Calculated properties

[MACE-MPA-0 (machine-learned potential)] In₄Au₄Ag₅Ni₃ (P4̄3m): mean atomic volume = 17.4 Å3/atom
[optPBE-vdW] Cu₂BaP₂ (P4/nmm), neutral V_Ba, 30-atom simulation cell: average DOS within approximately ±0.4 eV of the Fermi level = 0.431 states/eV per atom